First-principles data

## NbNi2Al5 in I4/mmm, (100) surface, 9.8 Å film
r²SCAN results
specific surface energy: 1.85 J m-2

## tetragonal Ru2LaBaGe2 in P4mm, platinum substitutional on ruthenium (Pt_Ru), 1 out of 8
r²SCAN results
D(E) averaged from about 0.4 eV below to about 0.4 eV above EF: 0.616 states/eV per atom

## Zr6AlGaP in P-6
PET-OMat-S (machine-learned potential) results
ΔEf: -0.66 eV per atom

## trigonal Al2Ta5TiC4 in P-3m1, neutral missing carbon atom (v_C) (next to 3 Ta and 3 Ti), 48 atoms/cell
BEEF-vdW results
D(E) averaged from about 0.4 eV below to about 0.4 eV above EF: 0.267 states/eV per atom

## cubic InNi4Zr in F-43m, gallium substitutional on indium (Ga_In), 1 out of 4
PBEsol results
substitution energy: -0.24 eV

## Zr2Pd4ZnAl in P-3m1, neutral Zn vacancy, 72-atom cell, from the pure elements
HSE06 results
remark: doubtful: it includes the strain energy of another functional's geometry
formation energy E_f: 1.53 eV

## hexagonal Al3CuTi2 in P6_3/mmc, neutral missing aluminum atom (v_Al), 36-site supercell, all Δμ = 0 relative to the elemental phases
PBEsol results
formation energy E_f: 2.43 eV

## monoclinic CdZnSn2Sr2Sb4 in Cm
PBEsol results
mean atomic volume: 29.1 Å³ per atom

## tetragonal ScYAs in P4/nmm, (001) face, film thickness 15.5 Å
HSE06 results
calculated band gap: 0.00 eV

## orthorhombic Ag2S (silver sulphide) in Cmcm
TASK results
calculated max. energy gap near EF: 2.004 eV
calculated E_gap (HOMO-LUMO): 2.004 eV
experiment: Ag2S (monoclinic, P21/c): band gap 1.0 eV

## α-germanium monoselenide, rhodium substitutional on germanium (Rh_Ge), 1 out of 16
HSEsol results
remark: doubtful
calculated max. energy gap near EF: 0.702 eV
experiment: undoped GeSe (orthorhombic, Pnma): band gap 1.16 eV

## In6WO12 in R-3, N substituting for O (4-fold site), 4.17% N
PBE0@PBE results
remark: doubtful: differences from other cells or methods may come from unequal k-meshes, smearings or other settings
maximum site-projected spin moment: 0.286 μ_B

## MgCu4Sn-type Ni4LaMg, neutral magnesium-on-nickel antisite (Mg_Ni), 24 atoms/cell
r²SCAN results
average outward displacement of the defect's nearest neighbors: 0.053 Å
largest host-atom relaxation distance: 0.084 Å

## orthorhombic Ti2ZrBa3O9 in Amm2, neutral zirconium interstitial (Zr_i), 30 atoms/cell
r²SCAN results
largest host-atom relaxation distance: 1.025 Å

## tetragonal In2AgNb in P4/mmm, lithium substitutional on silver (Li_Ag), 1 out of 8
PBEsol results
D(E) averaged from about 0.4 eV below to about 0.4 eV above EF: 0.393 states/eV per atom

## monoclinic Ga2HgS2Se2 in C2
HSE06 results
calculated max. energy gap near EF: 2.179 eV
calculated E_gap (HOMO-LUMO): 2.179 eV

## tetragonal NiRb2Cl5 in I4mm
PET-OMat-S (machine-learned potential) results
mean atomic volume: 30.9 Å³ per atom

## Ag2Cu2TeO6 in C2/m, (010) surface, 8.8 Å film
r²SCAN results
remark: not the ground state
maximum site-projected spin moment: 0.640 μ_B

## tetragonal Al4Ni2CoIr in I4mm
PBEsol results
frequency of the lowest Γ-point optical mode (negative values denote imaginary frequencies): 136.7 cm^-1

## TaAu4 in I4/mmm, (110) surface, 8.2 Å film
LDA results
D(E) averaged from about 0.2 eV below to about 0.2 eV above EF: 0.639 states/eV per atom

## LaAl in Cmcm, Cd substituting for Al (4-fold site), 25% Cd
r²SCAN+SOC results
D(E) averaged from about 0.4 eV below to about 0.4 eV above EF: 0.641 states/eV per atom

## trigonal TaZr2Ba3O9 in P-3m1, neutral missing oxygen atom (v_O) (next to 2 Zr), 30-site supercell, all Δμ = 0 relative to the elemental phases
LDA results
remark: doubtful: it includes the strain energy of another functional's geometry
formation energy E_f: 7.26 eV

## orthorhombic Fe11Si in Cmmm, (010) face, film thickness 11.8 Å
r²SCAN results
specific surface energy: 2.68 J m-2

## orthorhombic Cu3PdLa2 in Fmmm, neutral missing lanthanum atom (v_La) (next to 8 Cu and 4 Pd), 36-site supercell, all Δμ = 0 relative to the elemental phases
PET-OMat-S (machine-learned potential) results
formation energy E_f: 3.30 eV